Computed values

According to r2SCAN meta-GGA, Nb4Mo3Pt (Pmmm, no. 47) ((001)-plane biaxial strain: +1.5%) has a density of states within about 0.2 eV of the Fermi energy of 0.655 states/eV per atom, an E_strain of 7.244 meV atom⁻¹ and an average in-plane stress (tensile positive) of 4.488 GPa. At the DFT (PBEsol) level, ZnHg4Se5 (I-4m2, no. 119) shows a bulk modulus B_0 of 54 GPa. According to SevenNet-0 (machine-learned potential), Sr2EuAl (P4mm, no. 99) has a bulk modulus B_0 of 17 GPa. According to HSE06 hybrid DFT, Mg3ZnO4 (P3m1, no. 156) has a calculated E_g of 3.8 eV. According to DFT (PBEsol), CsNaGe2H6 (Pm) has an atomic volume of 18 Å^3/atom. At the r2SCAN+D3(BJ) level, GaTe (R-3m) (on the lattice of GaSe) shows a calculated E_g of 0.2 eV. Experiment gives unstrained GaTe (C2/m) a band gap of 1.8 eV (0 K). At the r2SCAN meta-GGA level, Ir2Mg3 (P-3m1, no. 164) shows a lowest q = 0 optical phonon frequency ν_opt (minus sign if imaginary) of 89.28 cm^-1. At the vdW-DF-C09 level, SrLaNaSSe2 (Cmcm, no. 63) (with the lattice vectors of SrLaAgSSe2) shows a calculated E_g of 1.6 eV. According to r2SCAN meta-GGA, LaSc2H3At6 (Cm, no. 8) (remark: doubtful) has an average electron effective mass of 1.31 m_0. At the r2SCAN+SOC level, Ti4Ga3Si5 (Cm, no. 8) (remark: doubtful: it includes the strain energy of another functional's geometry) shows an E_form of -0.5 eV atom⁻¹. According to DFT (PBEsol), Nb2C (Pnnm) has an electrical resistivity at 300 K of 19 μΩ-cm. In the lab, Nb2C (hcp, P63/mmc) shows a resistivity of 65 μΩ cm (298 K). According to HSE06 hybrid DFT, In4NSb3 (R3m, no. 160) has an atomic volume of 30 Å^3/atom. At the B1WC level, RhBiS (P213) shows a calculated E_g of 1.1 eV. At the WC level, L12 Ag3In shows a density of states within about 0.2 eV of the Fermi energy of 0.307 states/eV per atom and a ⟨v_F⟩ of 11.97 10⁵ m/s. At the DFT (PBEsol) level, KMgCuSe2 (P2/c, no. 13) (at a pressure of 4 GPa) (remark: without LO-TO splitting) shows a highest phonon wavenumber at q = 0 (without LO–TO splitting) of 382 cm^-1. At the r2SCAN+D3(BJ) level, HgAlSBr (P3m1, no. 156) (with the lattice vectors of HgAlSCl) (remark: without LO-TO splitting) shows a highest phonon wavenumber at q = 0 (without LO–TO splitting) of 521 cm^-1.